Calculated properties

rhombohedral NaSr2TlCl6 [R3, rhombohedral], zinc atom occupying a thallium lattice site (ZnTl), 1 out of 4
functional: DFT (r2SCAN)
total spin magnetic moment of the cell: 1 μB
highest spin moment of any atom: 0.417 μB

Ca2Pt7CuP3 [I-4m2], neutral Pt vacancy (site 3 of 4), 26-atom cell
functional: DFT (PBEsol)
mean density of states in a window of roughly ±0.4 eV centred on EF: 0.427 states/eV per atom

monoclinic YCu4Ga8 [C2/m, monoclinic], neutral carbon interstitial (C(i)), 26-site supercell
functional: DFT-LDA
mean density of states in a window of roughly ±0.4 eV centred on EF: 0.278 states/eV per atom

(110) tetragonal FeCoPt4Ni4 surface [P4mm, tetragonal], 3.8 Å thick layer
functional: DFT (r2SCAN)
E_vac − EF: 5.11 eV

(10-10) hexagonal Rh3Sn surface [P63/mmc, hexagonal], 4.8 Å thick layer
functional: DFT (r2SCAN)
γ_surf: 1.51 J/m^2

KICl2 [P63/mmc]
functional: DSH
calculated maximum gap around the Fermi energy: 5.101 eV
calculated energy of the lowest unoccupied state relative to the highest occupied state: 5.101 eV

WMoGe2Si2 [P4/mmm]
functional: PBEsol+DMFT
largest screened d-shell local moment in the paramagnetic phase: 0.000 μB
largest equal-time local magnetic moment of any d shell: 1.698 μB
QP mass enhancement: 1.033

monoclinic Hf4NbC2N3 [Cm, monoclinic]
functional: DFT (r2SCAN)
formation energy per atom: -1.52 eV/atom